Computed values

Calculations on the aqueous half-reaction [Ce(HO2)3(H2O)4]⁺ + e⁻ ⇌ [Ce(HO2)3(H2O)3] + H2O (ligand, in any protonation state: peroxide) with ωB97M-V/SMD//B3LYP-D4 with 12 explicit outer waters (remark: the method's mean absolute error on like measurements is 0.19 V) yield a standard half-cell reduction potential versus SHE of 0.87 V.

Calculations on the aqueous half-reaction [TiCl2(H2O)4]²⁺ + e⁻ ⇌ [TiCl2(H2O)4]⁺ with r2SCAN-D4/SMD//B3LYP-D4 with no outer waters and a literature proton hydration energy (remark: the same calculation in ωB97M-V/SMD missed its lab check; the method's mean absolute error on like measurements is 0.26 V) yield a standard half-cell reduction potential versus SHE of 0.78 V.

With r2SCAN-D4/SMD//B3LYP-D4 with no outer waters and a literature proton hydration energy, we obtain for the aqueous half-reaction [MoO2F2(H2O)2] + e⁻ ⇌ [MoOF2(OH)2]⁻ + H2O (remark: the same calculation in ωB97M-V/SMD missed its lab check; the method's mean absolute error on like measurements is 0.26 V) a standard half-cell reduction potential versus SHE of -0.22 V.